{"compound": "Ca₂SnSbN", "space_group": "#123", "method": "r2SCAN", "lightness in the CIE L*a*b* color space": 77, "redness (a*)": -2, "CIELAB b*": 5, "chroma in the CIE L*a*b* colour space": 5}
{"compound": "rubidium thallium neptunium oxide (Rb₂TlNpO₆)", "space_group": "#139", "method": "r2SCAN shifted to the HSE06 gap", "lowest photon energy with direct absorption coefficient α_dir ≥ 1 μm⁻¹ [eV]": 3.88, "theoretical absorption onset energy minus bandgap [eV]": 0.85, "lowest photon energy with direct absorption coefficient α_dir ≥ 10 μm⁻¹ [eV]": 4.07, "direct contribution to the absorption coefficient at 589 nm [per μm]": 0.00, "η_max of an ideal 0.5 μm thick solar cell (direct transitions only) [%]": 0.4}
{"compound": "Mg-Pd-Au compound Mg₈PdAu₂", "space_group": "#71", "method": "r2SCAN", "interband ε_2 at 3 eV": 9.6, "interband ε_2 at 5 eV": 2.5}
{"compound": "V-Co-Ga compound VCoGa₂", "space_group": "#123", "method": "r2SCAN", "lightness in the CIE L*a*b* color space": 76, "redness (a*)": 1, "CIELAB b*": 8, "chroma in the CIE L*a*b* colour space": 8}
{"compound": "sodium lead vanadium oxide (Na₂PbV₂O₇)", "space_group": "#155", "method": "r2SCAN", "basal-plane hole effective mass [m_e]": 3.2, "hole eff. mass (c direction) [m_e]": 10}
{"compound": "Fe7Se8", "space_group": "P3121", "method": "r2SCAN shifted to the HSE06 gap", "zero-frequency electronic refractive index": 4.14, "optical dielectric constant": 17.1, "real part of the complex refractive index at 589 nm": 4.09, "birefringence Δn at long wavelengths": 0.253, "refractive-index anisotropy at 589 nm": 0.183, "lowest photon energy with direct absorption coefficient α_dir ≥ 1 μm⁻¹ [eV]": 1.23}
{"compound": "Rb3LaSb2Te6", "space_group": "C2/m", "method": "r2SCAN+rVV10", "mean Bader atomic volume of rubidium [Å3]": 30.3, "mean Bader atomic volume of lanthanum [Å3]": 24.0, "mean Bader atomic volume of antimony [Å3]": 25.7, "mean Bader atomic volume of tellurium [Å3]": 48.7}
{"compound": "sodium silver mercury fluoride (Na₃Ag₃HgF₈)", "space_group": "#166", "method": "r2SCAN", "4d-projected electron count per Ag site in the occupied bands": 10, "barycentre of the filled part of the Ag 4d band referenced to the valence band edge E_v [eV]": -0.78, "5d-projected electron count per Hg site in the occupied bands": 9.9, "barycentre of the filled part of the Hg 5d band referenced to the valence band edge E_v [eV]": -4.84, "2p-projected electron count per F site in the occupied bands": 5.7, "barycentre of the filled part of the F 2p band referenced to the valence band edge E_v [eV]": -3.14}
{"compound": "lead iron chromium fluoride (PbFeCr₂F₈)", "space_group": "#2", "method": "r2SCAN+U", "average electron effective mass [m_e]": 0.88}
{"compound": "La-Mg-Zn compound LaMg₁₀Zn₂", "space_group": "#69", "method": "r2SCAN", "mean Bader atomic volume of lanthanum [Å3]": 29.1, "mean Bader atomic volume of magnesium [Å3]": 13.9, "mean Bader atomic volume of zinc [Å3]": 40.5}
{"compound": "barium palladium arsenide (BaPd₅As₂)", "space_group": "#71", "method": "r2SCAN", "maximum ρλ over the transport axes [×10⁻¹⁶ Ω m²]": 23.5}
{"compound": "SrMgMn(PO₄)₂", "space_group": "#2", "method": "r2SCAN+U shifted to the HSE06 gap", "zero-frequency electronic refractive index": 1.66, "optical dielectric constant": 2.77, "real part of the complex refractive index at 589 nm": 1.68, "birefringence Δn at long wavelengths": 0.019, "refractive-index anisotropy at 589 nm": 0.020, "ν_d": 70}
{"compound": "silver manganese fluoride (Ag₂MnF₆)", "space_group": "#136", "method": "r2SCAN+U", "average Ag Bader charge [e]": 0.89, "average Mn Bader charge [e]": 2.23, "average F Bader charge [e]": -0.67}
{"compound": "SrAc3Fe4O12", "space_group": "Amm2", "method": "r2SCAN+U", "Fermi-level density of states [per eV per atom]": 0.10}
{"compound": "K4CeY3Te8", "space_group": "R-3m", "method": "r2SCAN+rVV10", "net magnetization [T]": 0.020}
{"compound": "CsGdTe2", "space_group": "P63/mmc", "method": "HSE06", "theoretical E_gap [eV]": 2.0}